First-principles data

compound; space group; functional; average vacancy-set energy [eV]
Ni2ZrHf; Amm2; r2SCAN; 2.26